DFT results

WC run on La2YPt2 in P4/mbm, neutral yttrium-on-platinum antisite, 30-atom cell, from the pure elements (remark: doubtful: it includes the strain energy of another functional's geometry) finished: ΔE_f = 3.37 eV
GGA-PBEsol run on MgZrRh in P4/nmm, (100)-oriented surface, 16.2 Å film finished: workfunction = 3.94 eV